Computed values

Crystal & Space group & Method & Result \\
\hline
tetragonal V2EuCeO8 & I-4m2 & HSE06 & theoretical Eg^dir 0.18 eV \\
triclinic MnNa2KCl6 & P1 & r²SCAN+U+rVV10 shifted to the HSE06 gap & principal refractive index at 589 nm (axis inclined 61° to c) 1.63; n (λ = 589 nm, E at 39° to a) 1.88; principal refractive index at 589 nm (axis inclined 31° to c) 1.91 \\
monoclinic CsZn4BO11P2 & P2_1/m & r2SCAN & Cs 5p orbital occupancy per atom 6.0; band center ε_5p − E_VBM of occupied Cs states -5.97 eV; Zn 3d orbital occupancy per atom 9.9; band center ε_3d − E_VBM of occupied Zn states -4.01 eV; B 2p orbital occupancy per atom 1.0; band center ε_2p − E_VBM of occupied B states -4.49 eV \\
monoclinic Li2B2O8H4 & P2_1/c & r²SCAN+rVV10 & B/G 1.72; longitudinal sound velocity vL 6.05 km/s; S-wave velocity VS 3.47 km/s; mean sound speed 3.85 km/s; TD 566 K; κph,min 1.8 W/(m·K) \\
orthorhombic TiLaF6 & Immm & r²SCAN+U & V/N 20.1 Å^3/atom \\
tetragonal SnZn2Y2 & P4/mbm & r2SCAN & ⟨ε2^inter⟩ (800–2500 nm) 29 \\
cubic VLi6At8 & Fm-3m & r²SCAN+rVV10 & mean atoms-in-molecules (AIM) charge on Li 0.90 e; mean atoms-in-molecules (AIM) charge on V 1.12 e; mean atoms-in-molecules (AIM) charge on At -0.82 e \\
monoclinic Cu2Na3RbP2 & Pm & r²SCAN shifted to the HSE06 gap & n (λ = 589 nm, E at 18° to a) 2.74; principal refractive index at 589 nm (axis inclined 34° to c) 3.16; refractive index for 589 nm light polarised parallel to the b-axis 4.09 \\